1. AlSb (1 0 0) in P42/mnm: r²SCAN+rVV10 ionization potential 5.2 eV [measured: AlSb (phase not stated): ionisation energy = 5.22 eV (photothreshold)]
2. BaMgPd2O6 (0001) in P-31m: DFT-r2SCAN ionization potential 2.8 eV
3. K2Hf3O6(O2) in P21/m, (100) surface: DFT-r2SCAN ionization potential 3.3 eV
4. CaSn4Te5 in I4/m, (310) surface: r²SCAN+rVV10 ionization potential 4.3 eV